r²SCAN gives Ge2 Sb1 Zr5 (I4/mcm) a Bader partial charge averaged over Zr sites of 1.06 e, a Bader partial charge averaged over Ge sites of -1.70 e and a Bader partial charge averaged over Sb sites of -1.88 e. r²SCAN predicts that Y2Rh4Ga3 (Cmce) has a nearest-neighbour bond length d(Rh–Ga) of 2.48 Å and a nearest-neighbour bond length d(Y–Rh) of 2.90 Å.